First-principles data

GGA-PBE gives GaAlAs2 in Pmn21, No. 31 an average volume per atom of 23.7 Å³/atom.
vdW-DF-cx gives VRuO4 in Cmmm, No. 65 (-1.2% uniaxial strain along [001]) an average volume per atom of 10.0 Å³/atom.
GFN1-xTB (tight binding) predicts that In2PAs in P-4m2, No. 115 (-1% biaxial strain in the (110) plane) has an average volume per atom of 27.1 Å³/atom.
GGA-PBEsol gives MnPd2 in Pnma, No. 62 (+2% biaxial strain in the (001) plane) an average volume per atom of 14.6 Å³/atom.